First-principles data

Task: estimate the DFT-HSE06 result for a (0 1 0)-oriented BaAgSbSe3 surface (space group P21/m, #11) (6.3 Å thin film) (remark: doubtful: it includes the strain energy of another functional's geometry).
Answer: surface energy σ 0.45 J/m²

Q: What does PET-OMAD-S (machine-learned potential) give for a (1 0 0)-oriented SnTe3 surface (space group P4/nmm, #129) (8.8 Å thin film)?
A: The surface energy σ is 0.30 J/m².

Task: estimate the DFT-HSE06 result for a (10-10)-oriented PtAs surface (space group P63/mmc, #194) (10.1 Å thin film) (remark: doubtful: it includes the strain energy of another functional's geometry).
Answer: surface energy σ 0.61 J/m²

Q: What does DFT-r2SCAN give for a (0 0 1)-oriented ordered Cd0.5Hg0.5Te surface (space group Pnma, #62) (18.0 Å thin film) (remark: doubtful: it includes the strain energy of another functional's geometry)?
A: The surface energy σ is 0.03 J/m².

Q: What does DFT (LDA) give for the (010) surface of CdGaNO (space group Pca21) (13.8 Å film) (remark: doubtful: it includes the strain energy of another functional's geometry)?
A: The surface energy σ is 1.10 J/m².

Task: estimate the DFT-PBEsol result for a (1 1 0)-oriented Ta2WCu surface (space group P4/mmm, #123) (6.9 Å thin film).
Answer: surface energy σ 2.71 J/m²

Task: estimate the r2SCAN+SOC result for the (10-10) surface of Ti6CuTe2 (space group P-62m) (6.1 Å film) (remark: doubtful: it includes the strain energy of another functional's geometry).
Answer: surface energy σ 1.33 J/m²

Q: What does MACE-MPA-0 (machine-learned potential) give for a (1 0 0)-oriented InGaTe3 surface (space group C2, #5) (12.8 Å thin film)?
A: The surface energy σ is 0.25 J/m².

Task: estimate the DFT-PBEsol result for a (1 1 0)-oriented Y8Al surface (space group I4/mmm, #139) (7.4 Å thin film).
Answer: surface energy σ 1.08 J/m²

Q: What does HISS give for the (110) surface of Y3NbRu4 (space group P4/mmm) (9.3 Å film) (remark: doubtful: it includes the strain energy of another functional's geometry)?
A: The surface energy σ is 1.96 J/m².

Task: estimate the HISS result for a (1 1 0)-oriented Pt2Ni8Ga surface (space group C2/m, #12) (6.9 Å thin film) (remark: doubtful: it includes the strain energy of another functional's geometry).
Answer: surface energy σ 1.51 J/m²

Task: estimate the DFT-r2SCAN result for a (1 0 0)-oriented SrMgHfPt2 surface (space group I-4m2, #119) (4.3 Å thin film).
Answer: surface energy σ 1.16 J/m²

Experiment gives SiO2 (phase not stated) a mean surface energy of 0.287 J/m².
Task: estimate the DFT-r2SCAN result for a (0 0 1)-oriented SiO2 surface (space group P21/c, #14) (4.1 Å thin film).
Answer: surface energy σ 0.62 J/m²

Task: estimate the HISS result for the (010) surface of CoAl2Si2 (space group C2/m) (3.7 Å film) (remark: doubtful: it includes the strain energy of another functional's geometry).
Answer: surface energy σ 1.64 J/m²

Task: estimate the optB88-vdW result for the (110) surface of TaCu2Al (space group P4/mmm) (10.1 Å film) (remark: doubtful: it includes the strain energy of another functional's geometry).
Answer: surface energy σ 2.01 J/m²

Q: What does DFT-HSE06 give for a (11-20)-oriented CoCu2 surface (space group P-6m2, #187) (4.9 Å thin film) (remark: doubtful: it includes the strain energy of another functional's geometry)?
A: The surface energy σ is 1.58 J/m².

Q: What does PET-MAD-S 1.6 (machine-learned potential) give for a (0 1 0)-oriented Hf3Ti2TaN6 surface (space group C2/m, #12) (14.0 Å thin film)?
A: The surface energy σ is 2.79 J/m².

Q: What does rMS-RPBEl give for a (1 0 1)-oriented Ti4PtZn surface (space group P4/mmm, #123) (8.9 Å thin film) (remark: doubtful: it includes the strain energy of another functional's geometry)?
A: The surface energy σ is 2.11 J/m².

Task: estimate the r2SCAN+rVV10 result for a (0 0 1)-oriented Ag4Cu surface (space group C2/c, #15) (4.6 Å thin film) (remark: doubtful: it includes the strain energy of another functional's geometry).
Answer: surface energy σ 1.20 J/m²

Task: estimate the r2SCAN+D3(BJ) result for a (1 1 0)-oriented ordered TaW0.2Mo0.8 surface (space group P4/mmm, #123) (4.5 Å thin film).
Answer: surface energy σ 3.42 J/m²

Q: What does DFT-PBEsol give for a (11-20)-oriented BaLaPd2Sb2 surface (space group P-3m1, #164) (4.6 Å thin film)?
A: The surface energy σ is 0.95 J/m².

Task: estimate the CHGNet 0.3.0 (machine-learned potential) result for a (10-10)-oriented U2Co3Si surface (space group P63/mmc, #194) (13.1 Å thin film).
Answer: surface energy σ 1.32 J/m²

Task: estimate the DFT-r2SCAN result for a (0 0 1)-oriented Ti2BN surface (space group Cmcm, #63) (4.5 Å thin film).
Answer: surface energy σ 2.98 J/m²

Task: estimate the DFT-r2SCAN result for a (1 0 0)-oriented ordered PbSnSe0.5Te1.5 surface (space group C2/m, #12) (7.3 Å thin film).
Answer: surface energy σ 0.55 J/m²

Task: estimate the DFT-PBEsol result for a (11-20)-oriented InGaNAs surface (space group P3m1, #156) (5.6 Å thin film).
Answer: surface energy σ 0.70 J/m²

Q: What does r2SCAN+SOC give for the (100) surface of Ta3Mo (space group C2/m) (13.8 Å film) (remark: doubtful: it includes the strain energy of another functional's geometry)?
A: The surface energy σ is 2.77 J/m².

Task: estimate the r2SCAN+D3(BJ)+SOC result for a (1 0 0)-oriented CdHg2SeTe2 surface (space group Imm2, #44) (9.0 Å thin film) (remark: doubtful: it includes the strain energy of another functional's geometry).
Answer: surface energy σ 0.31 J/m²

Q: What does EAM (force field) give for a (0 1 0)-oriented TiMo3 surface (space group P21/m, #11) (6.6 Å thin film)?
A: The surface energy σ is 1.95 J/m².

Task: estimate the DFT-HSE06 result for a (10-10)-oriented Sc3IrO surface (space group R-3c, #167) (3.5 Å thin film) (remark: doubtful: it includes the strain energy of another functional's geometry).
Answer: surface energy σ 1.23 J/m²

Task: estimate the HSE03 result for the (100) surface of AgInBi (space group Immm) (6.2 Å film) (remark: doubtful: it includes the strain energy of another functional's geometry).
Answer: surface energy σ 0.51 J/m²

Q: What does DFT-r2SCAN give for a (11-20)-oriented ordered Sr0.5Ca0.5CuAs surface (space group P-3m1, #164) (8.3 Å thin film)?
A: The surface energy σ is 1.01 J/m².

Task: estimate the WC result for a (1 1 0)-oriented ordered Hf0.5Ti0.5Te2 surface (space group Imma, #74) (11.0 Å thin film) (remark: doubtful: it includes the strain energy of another functional's geometry).
Answer: surface energy σ 0.44 J/m²